Simulation summary

We ran r²SCAN+U+rVV10 on tetragonal MnLaBaO4 in I4mm, no. 107 and found that its ρ is 6.57 g cm⁻³, its energy relative to the most stable decomposition products is 33 meV atom⁻¹ and its density of states at the Fermi level is 0.15 per eV per atom.
We ran r2SCAN on orthorhombic IrLa2Si in Pmc21, no. 26 and found that its ρ is 8.22 g cm⁻³, its atomization energy per atom is 5.74 eV atom⁻¹ and its density of states at the Fermi level is 0.90 per eV per atom.
We ran r²SCAN+rVV10 on Na5V3O8 in P1 and found that its ρ is 3.92 g cm⁻³, its energy relative to the most stable decomposition products is 73 meV atom⁻¹ and its atomization energy per atom is 5.03 eV atom⁻¹.
We ran r2SCAN on rhombohedral Cu3AcTe3 in R-3, no. 148 and found that its ρ is 7.12 g cm⁻³, its energy relative to the most stable decomposition products is 95 meV atom⁻¹ and its atomization energy per atom is 3.80 eV atom⁻¹.
We ran r²SCAN+rVV10 on TlScS2 in P63/mmc and found that its ρ is 5.71 g cm⁻³, its energy relative to the most stable decomposition products is -41 meV atom⁻¹ and its atomization energy per atom is 4.79 eV atom⁻¹.
We ran r²SCAN+D4 on BiGe3Te2 in R-3m and found that its ρ is 6.42 g cm⁻³, its energy relative to the most stable decomposition products is 103 meV atom⁻¹ and its density of states at the Fermi level is 0.08 per eV per atom.
When trüstedtite (trinickel tetraselenide) is calculated with r²SCAN+rVV10, the ρ is 6.74 g cm⁻³, the energy relative to the most stable decomposition products is -30 meV atom⁻¹, the atomization energy per atom is 4.03 eV atom⁻¹ and the density of states at the Fermi level is 0.50 per eV per atom. As measured, it has a density of 6.65 g/cm³ (trüstedtite).
When tetragonal GaBeRu2NdGe in P4mm, no. 99 is calculated with PBE, the ρ is 8.11 g cm⁻³ and the density of states at the Fermi level is 0.40 per eV per atom.